First-principles data

3R-NbSe2 (R3m)
functional: GFN1-xTB (tight binding)
remark: doubtful: it relaxed to a cell whose proportions differ from the given one's by over 8%
density of states within about 0.4 eV of the Fermi level: 1.119 states/eV per atom

AsBrHg3S4 (P6_3mc), indium-for-mercury substitution (In_Hg), 1 in 12
functional: HSE06
remark: doubtful
net spin moment of the cell: 0.500 μB
largest spin moment on one atom: 0.122 μB

ordered Ga0.5Al0.5P0.125As0.875 (R3), tin-for-aluminum substitution (Sn_Al) (site 2 of 2), 1 in 8
functional: MACE-MPA-0 (machine-learned potential)
substitution energy: 0.48 eV

La2Pd6In intermetallic (P-3m1), (10-11) surface, 3.9 Å film
functional: SG4
theoretical band gap: 0.00 eV

In6ReSe7 (R3), close pair
functional: r²SCAN+rVV10
remark: doubtful
largest spin moment on one atom: 1.055 μB
interaction energy of the pair (negative for attraction): -2.183 eV

Cu2GeTe3 (Fdd2), neutral tellurium vacancy defect (Vac_Te) (site 3 of 3), 24-atom cell, from the pure elements
functional: MACE-MPA-0 (machine-learned potential)
formation energy: 1.27 eV

B3Cd5ClO9 (Cm), neutral oxygen vacancy defect (Vac_O) (site 3 of 5), 36-atom cell
functional: HSE06
mean outward shift of the defect site's first shell of neighbours: 0.064 Å
largest shift of a host atom: 0.876 Å

Ti2CO (I41/amd), P substituting for C, 1 in 8
functional: r²SCAN
density of states within about 0.4 eV of the Fermi level: 0.391 states/eV per atom

Ce2NiGa10 (I4/mmm), neutral Ni-on-Ga antisite (site 1 of 4), 26-atom cell
functional: PBEsol
remark: doubtful
spin polarisation near the Fermi level: 47.63 %
net spin moment of the cell: 2.576 μB

fergusonite LaNbO4, palladium-for-niobium substitution (Pd_Nb), 1 in 4
functional: HLE17
theoretical gap between filled and empty levels: 0.296 eV

ordered In0.25Al0.75P0.25As0.75 (11-20) (P3m1), 4.0 Å film
functional: N12
electron affinity: 3.34 eV

ordered GeS1.5Se0.5 (Cm), phosphorus-for-sulfur substitution (P_S) (site 2 of 3), 5.56% P
functional: r²SCAN+rVV10
net spin moment of the cell: 1 μB
largest spin moment on one atom: 0.467 μB

scandium ruthenium germanide Sc6Ru5Ge (Immm), (001) surface, 6.7 Å film
functional: PBEsol
density of states within about 0.2 eV of the Fermi level: 1.171 states/eV per atom

Bi4SeTe5 (C2/m), (010) surface, 4.3 Å film
functional: HSE06
theoretical band gap: 0.69 eV

Ti4CrGa3 intermetallic (I4/mmm), tantalum-for-titanium substitution (Ta_Ti), 1 in 16
functional: HSE06
density of states within about 0.4 eV of the Fermi level: 0.484 states/eV per atom

S4Se4TaW3 (Pmm2), neutral selenium vacancy defect (Vac_Se) (next to 3 W), 24-atom cell
functional: revTPSS
density of states within about 0.4 eV of the Fermi level: 0.349 states/eV per atom